Calculated properties

cubic indium(III) oxide, nearest-neighbor Zn_In–Zn_In pair, charge -1, spin 1/2, on the In site with 6 O at a mean 2.18 Å and the In site with 6 O at a mean 2.19 Å, about C1 symmetry, nucleus: In with 6 O at 2.15 to 2.26 Å, 4.06 Å from the atom with the most spin / r2SCAN on HSE06 geometries (remark: this charge is never the stable one) / CQ(¹¹⁵In): -113 MHz / integrated spin magnetization in the atom's Voronoi volume: -0.001 electrons